Calculated properties

rutile TiO2, Pt_Ti, charge +2, spin 1, about C1 symmetry, nucleus: Ti with 6 O at 1.81 to 2.14 Å, 2.14 Å from the atom with the most spin, mean of 2 alike by r²SCAN on HSE06 geometries (remark: not checked against measurements) → ⁴⁷Ti quadrupolar coupling constant -21.5 MHz